- the reaction Rh(hfac)(CO)2* → Rh(hfac)(CO)* + CO* on Rh(211) precovered with 5.6 NH per nm², 1.78 nm² cell, hfac: hexafluoroacetylacetonate: rev-vdW-DF2 Rh-C distance in the transition state (breaking bond) 2.67 Å, magnitude of the transition state's imaginary frequency (rigid slab) 120 cm-1, net Bader charge on the adsorbate in the transition state -0.73 e, zero-point correction to the forward barrier 0.04 eV